crystal & symmetry & method & remark & result \\
\hline
BaRhSi2 & R-3m & r²SCAN & - & formation enthalpy -0.68 eV atom⁻¹ \\
Ag2LuGaSe2Te2 & C2 & GGA-PBEsol & without LO-TO splitting & highest optical phonon frequency at Γ 219 cm-1 \\
Cd2SnSiP4 & I-4 & LDA & doubtful & mean high-frequency relative permittivity 12.16; isotropically averaged refractive index n(λ → ∞) 3.487 \\
Rb2LiYI6 & Fm-3m & HSE & - & lowest zone-center optical phonon frequency (negative if imaginary) -26.24 cm-1 \\